{"compound": "molybdenum disulfide (MoS2)", "system": "molybdenum recoil atom, 2H polytype, bonded to 6 S, 150-atom cell at 0 K, at r2SCAN+rVV10's lattice, kicked about 3° off [0001], 48° from pointing at a bonded neighbour, on a line that passes 0.2 Å from the S atom 4.7 Å ahead, one trajectory after a recoil of 15.7 eV", "method": "PBEsol on r2SCAN geometries", "remark": "not checked against measurements; run without spin, though a magnetic state lies lower", "stored energy of the relaxed damage [eV]": 7.17}